Computed values

Q: What does PBEsol give for HfN3TiZr(010) surface in #44 (thickness t = 6.7 Å)?
A: The DOS near EF (about ±0.2 eV) is 0.354 states/eV per atom.

Q: What does r2SCAN give for Sn in #64?
A: The DOS near EF (about ±0.2 eV) is 0.533 states/eV per atom.

Q: What does r2SCAN give for the (001) surface of beta-WB in Cmcm (9.3 Å film)?
A: The DOS near EF (about ±0.2 eV) is 0.567 states/eV per atom.

Q: What does PBEsol give for N2TiW(11-20) surface in #187 (thickness t = 8.5 Å)?
A: The DOS near EF (about ±0.2 eV) is 0.536 states/eV per atom.